{"compound": "Li₂PdO₂ (001) [Immm] on a SiO₂ (011̄1) [P3₂21] substrate", "method": "r2SCAN+rVV10", "minimum atom–atom distance between film and substrate [Å]": 1.63}
{"compound": "F-43m CdS(110) on R-3m LaSb5O12(10-14)", "method": "r2SCAN+rVV10", "minimum atom–atom distance between film and substrate [Å]": 1.66}
{"compound": "HfSiS (001) [P4/nmm] on a Rb₂ZnCl₄ (001) [Pnma] substrate", "method": "r2SCAN+rVV10", "minimum atom–atom distance between film and substrate [Å]": 2.94, "interface dipole potential [eV]": 1.24}
{"compound": "R-3m Bi2Te2S(0001) on Fd-3m Si(111), fit 3", "method": "r2SCAN+rVV10", "minimum atom–atom distance between film and substrate [Å]": 2.60}
{"compound": "AlB₂ (101̄2) [P6/mmm] on a KLaO₂ (0001) [R3̄m] substrate, lattice match 2", "method": "r2SCAN+rVV10", "minimum atom–atom distance between film and substrate [Å]": 3.00, "interface dipole potential [eV]": 3.22}
{"compound": "Fm-3m Cu(100) on I4/mmm Ba2ZnN2(001)", "method": "r2SCAN+rVV10", "minimum atom–atom distance between film and substrate [Å]": 1.93, "interface dipole potential [eV]": 3.06}
{"compound": "P-6m2 WN(10-10) on Pm-3m K3OI(100)", "method": "r2SCAN+rVV10", "minimum atom–atom distance between film and substrate [Å]": 2.79, "interface dipole potential [eV]": 2.55}
{"compound": "Sn (101) [I4₁/amd] on a La₂O₃ (0001) [P3̄m1] substrate", "method": "r2SCAN+rVV10", "minimum atom–atom distance between film and substrate [Å]": 2.25, "interface dipole potential [eV]": 1.10}
{"compound": "PdAs₂ (110) [Pa3̄] on a NaInSe₂ (101̄4) [R3̄m] substrate", "method": "r2SCAN+rVV10", "minimum atom–atom distance between film and substrate [Å]": 2.48, "interface dipole potential [eV]": 0.844}
{"compound": "MgAl₂O₄ (100) [Fd3̄m] on an InP (100) [F4̄3m] substrate, lattice match 2", "method": "r2SCAN+rVV10", "minimum atom–atom distance between film and substrate [Å]": 2.14}
{"compound": "K (110) [Im3̄m] on a Bi₂Se₃O₁₀ (111̄) [C2/c] substrate, lattice match 2", "method": "r2SCAN+rVV10", "minimum atom–atom distance between film and substrate [Å]": 2.48, "interface dipole potential [eV]": -1.22}
{"compound": "Pnma Sn2S3(001) on P3221 SiO2(10-11), fit 2", "method": "r2SCAN+rVV10", "minimum atom–atom distance between film and substrate [Å]": 2.04, "interface dipole potential [eV]": 0.504}